ordered Ba0.25Ca0.75Se (P4/mmm), at 6 GPa by DD-RSH-CAM -> calculated band gap 3.13 eV
CuLuOS (P4/nmm), at 5 GPa by DFT-HSE06 -> calculated band gap 2.76 eV